{"compound": "GaN(10-10) whose top Ga and N atoms carry one OH and one H respectively, after F has displaced 1.0 OH per nm²", "system": "reaction OH(surface) + 1/2 F2(g) → F(surface) + 1/2 O2(g) + 1/2 H2(g), 0.99 nm² cell", "method": "HSE06//r2SCAN+rVV10", "remark": "not checked against measurements", "average reaction energy from zero to this coverage [eV]": -0.57}